We ran r2SCAN+D3(BJ)-ATM on silver-site vanadium in chalcopyrite silver aluminium telluride (1 in 8) (remark: doubtful: it includes the strain energy of another functional's geometry) and found that its substitution energy E_sub is 1.10 eV.
When InAuTi (Cmcm) is calculated with r2SCAN, the cell volume per atom is 18.4 Å^3/atom.
When a neutral vacant arsenic site (Va_As) (site 6 of 6) in GaIn₆PAs₆ (Imm2) (28-atom cell, from the pure elements) is calculated with PBEsol, the formation enthalpy is 2.05 eV.
When the (100) surface of Mg3ZnO4 (P4/nmm) (7.5 Å film) is calculated with HISS, the EA is 2.40 eV.
We ran HSE06 on MnSbTe (P3m1) and found that its calculated electronic band gap is 0.00 eV.
When the (010) surface of InSn5 (Cmmm) (14.4 Å film) is calculated with HSE06 (remark: doubtful: it includes the strain energy of another functional's geometry), the surface energy σ is 0.39 J/m2.
We ran r2SCAN on ZrCu₃LiSe₄ (P-43m) (remark: doubtful) and found that its hole effective mass (harmonic mean over directions) is 0.682 m_e.
We ran HSE06 on ordered Mg₀.₄Zn₀.₆S₀.₈Se₀.₂ (Imm2) and found that its calculated min. direct gap is 3.329 eV.
We ran r2SCAN on a neutral Sn vacancy in Sr4Sn2Bi5 (P-1) (33-atom cell) and found that its avg. 1NN radial relaxation around the defect (+ outward, − inward) is -0.065 Å and its largest host-atom relaxation distance is 0.359 Å.
We ran PBEsol on the Pb₄MgS₄Se (100) surface (C2/m) (11.8 Å film) and found that its EA is 3.24 eV.
When the (010) surface plane of sanguite (potassium trichlorocuprate(II)) (P2₁/c) (13.7 Å film) is calculated with HSE06 (remark: not the ground state), the net magnetic moment μ is 0.20 μB/atom.
When NaLiPo (P4/nmm) is calculated with DD-RSH-CAM, the calculated largest energy gap near the Fermi level is 2.335 eV and the calculated occupied-unoccupied gap is 2.335 eV.
When a (11-20)-oriented film of PdMg₃ (about 12 Å thick) is calculated with rev-vdW-DF2, the workfunction is 3.99 eV.
When a neutral vacant nickel site (Va_Ni) (next to 1 Si and 7 V) in Ni₂CoV₃Si₃ (P3m1) (36-atom cell, from the pure elements) is calculated with PBEsol, the formation enthalpy is 0.79 eV.
We ran optB88-vdW on germanium-site arsenic (As_Ge) (site 7 of 7) in Ni₃Pt₅Ge₇Si (Pm) (1 in 21) (remark: doubtful: it includes the strain energy of another functional's geometry) and found that its substitution energy E_sub is 0.28 eV.
We ran PBEsol on the Pd₄SrSi₄ (101) surface (I4/m) (8.0 Å film) and found that its surface energy σ is 1.40 J/m2.
We ran PBEsol on a (110)-oriented film of AlZnCuPd (about 11 Å thick) and found that its unit cell dimension a is 4.222 Å, its b is 5.971 Å, its average nearest-neighbor distance is 2.546 Å and its thickness between the outermost atoms is 8.622 Å.
When a (0001) film of Sc2Ni6Si (about 11 Å thick (on the ordered crystal's own axes), with Pd for the outermost Ni) is calculated with PBEsol, the workfunction is 4.62 eV.
We ran r2SCAN on Pt substituting for Ag in CsRb2Ag3Bi2 (R-3m) (1 in 12) and found that its total magnetization of the cell is 1 μ_B and its maximum local spin moment is 0.265 μ_B.
We ran vdW-DF-C09 on Ni₂PtW (I-4m2) and found that its average DOS within approximately ±0.2 eV of the Fermi level is 0.668 states/eV per atom and its mean carrier speed at the Fermi energy is 3.154 10⁵ m/s.
We ran r2SCAN on Lu substituting for La (12-fold site) in La4O (R-3m) (1 in 28) and found that its average DOS within approximately ±0.4 eV of the Fermi level is 1.048 states/eV per atom.
When AlAuV₄C₂ (P-6m2) is calculated with PET-MAD-S 1.6 (machine-learned potential), the G_H is 104.0 GPa, the aggregate Young's modulus Y (VRH) is 258.7 GPa, the elastic stiffness c11 is 294.4 GPa, the elastic stiffness c12 is 79.01 GPa, the elastic stiffness c13 is 116.1 GPa and the elastic stiffness c33 is 306.6 GPa.
We ran PBEsol on an atomically thin sheet of TaHfS₃Se (remark: doubtful) and found that its workfunction is 5.16 eV.
We ran PBEsol on InGa3Sb2Bi2 (C2) and found that its formation energy from the elements is -0.04 eV atom⁻¹.